First-principles data

compound & system & method & remark & nuclear quadrupole coupling constant C_Q of ⁶⁷Zn [MHz] \\
\hline
a-InGaZnO₄ (low density, 5.53 g/cc) & Zn atom (bonded to 4 O; to 5 O without the defect; 2.25 Å from the defect) at an O vacancy (charge 0; the missing O was bonded to 1 Ga and 3 Zn; nearest metals Zn at 1.7 Å, Ga at 1.8 Å, Zn at 2.2 Å, Zn at 3.3 Å and Zn at 3.5 Å) & HSE06 on r²SCAN geometries & such values missed their lab check; a learned potential made the glass & -34.8 \\